First-principles data

- trigonal CsK2I3 (space group P-3m1): GGA-PBEsol formation energy -1.65 eV/atom
- tetragonal Ag2ZnHfTe4 (space group I-42m): DFT-LDA (remark: doubtful: it includes the strain energy of another functional's geometry) formation energy -0.21 eV/atom
- hexagonal Pt3In (space group P63/mmc): HSE06 hybrid DFT (remark: doubtful: it includes the strain energy of another functional's geometry) formation energy -0.46 eV/atom
- rhombohedral BaRhZn2 (space group R-3m): GGA-PBEsol formation energy -0.29 eV/atom
- Si2STe3 (space group Cm): r²SCAN+rVV10 formation energy -0.22 eV/atom
- monoclinic HfSnSe4 (space group C2/m): BEEF-vdW formation energy -0.78 eV/atom
- monoclinic PbGe9 (space group Cm): r2SCAN meta-GGA formation energy 0.07 eV/atom
- orthorhombic V3Ir5 (space group Amm2): HSE06 hybrid DFT formation energy -0.58 eV/atom
- cubic ScTaAl4 (space group F-43m): DFT-LDA (remark: doubtful: it includes the strain energy of another functional's geometry) formation energy -0.37 eV/atom
- monoclinic AgAl3 (space group C2/c): PET-OMAD-S (machine-learned potential) formation energy -0.01 eV/atom
- trigonal Cs3Nb2BiO9 (space group P-3m1): MACE-MPA-0 (machine-learned potential) formation energy -1.95 eV/atom
- La2Co2I (space group P-6m2): SCAN formation energy -0.66 eV/atom